DFT results

formula; system; functional; remark; result
reaction Ru(acac)2(CO)2* + O* → Ru(acac)2(CO)* + CO2* on Ru(10-15); acac: acetylacetonate; rev-vdW-DF2; this method puts whole depositions too far uphill; Δ_rE for separately adsorbed species -1.27 eV
the reaction HfCp(NH)Cl* → Hf(NH)Cl* + (Cp)* on Hf/N-terminated HfN(100); -; RPBE//rev-vdW-DF2; this method puts whole depositions too far uphill; Δ_rE for separately adsorbed species 0.64 eV
RuO₂* → RuO* + O* on Al/Ru-terminated RuAl(110); -; r²SCAN+rVV10//rev-vdW-DF2; "this method puts whole depositions too far uphill; the slab's lower magnetic state isn't used"; Δ_rE for separately adsorbed species -0.18 eV
splitting of SiHOC(CH₃)(CHC(CH₃)(O))* on Ir(100) into co-product adsorbates acetylacetonate (acac*) and SiH*; acac: acetylacetonate; rev-vdW-DF2; not checked against measurements; Δ_rE for separately adsorbed species -0.55 eV
hydrogen-terminated germanium (110) with one Ge-H bond per top-layer atom; etch step (*Ge)(*GeH)2GeH + Cl2(g) → (*Ge)(*GeH)GeHCl + *GeHCl (Cl2 breaking the Ge-Ge chain bond), 1.36 nm² cell; r²SCAN+rVV10; not checked against measurements; relative energy of the product (separated reactants = 0) -1.85 eV
reaction Zr(MeCp)* + H* → Zr* + MeCpH* on Al-terminated D023-ZrAl3(110); MeCpH: 1-methylcyclopentadiene; optB88-vdW//rev-vdW-DF2; this method puts whole depositions too far uphill; Δ_rE for separately adsorbed species 2.23 eV
hydroxylated bixbyite In₂O₃(111) with 3.4 bridging OH/nm²; "reaction O-H* + O-In(NMe2)2* → (O)2In(NMe2)* + HNMe2 (later ligand exchange; following O-H* + In(NMe2)3 → O-In(NMe2)2* + HNMe2; the grafted In is bonded to two O of the surface), 1.78 nm² cell"; r²SCAN+rVV10; not checked against measurements; "energy change of reaction to the separated products at the most favorable site identified 1.60 eV; energy of reaction to the adsorbed products (desorption not included) 0.00 eV"
SiF₂I₂(ads) → SiFI₂(ads) + F(ads) on Si-terminated Mo₅Si₃(110); -; r²SCAN+rVV10//rev-vdW-DF2; not checked against measurements; Δ_rE for separately adsorbed species -0.72 eV